Calculated properties

In5Y3 (space group Cmmm)
functional: DFT (PBEsol)
heat of formation: -0.5 eV atom⁻¹

PbSr5Se6 (space group P-31m)
functional: PET-MAD-S 1.6 (machine-learned potential)
heat of formation: -2.0 eV atom⁻¹